[r2SCAN+rVV10] ordered GeTe0.8S0.2 (Imm2), (010) facet, terminated by Ge over Te, from the bulk band edges: electron affinity = 4.03 eV
[r2SCAN+rVV10 with HSE06 band edges] Bi2Te3 (C2/m), Bi self-interstitial (Bi(i)), at the chemical potential limit most favorable to the defect (remark: further charges may be stable; From another starting structure this defect rearranged the whole cell, so a lower form exists, its energies are upper limits, and its levels may be wrong): midgap formation energy = 0.60 eV
[r2SCAN+rVV10] Cs2IrCl6 (Fm-3m), (110) facet, terminated by 2 Cl over Cs2IrCl2: mean in-plane tensile surface stress = 0.1 N/m
[r2SCAN+rVV10 with HSE06 band edges] TmOI (P4/nmm), Tm vacancy, in the growth that favours it most (remark: further charges may be stable): midgap formation energy = 3.32 eV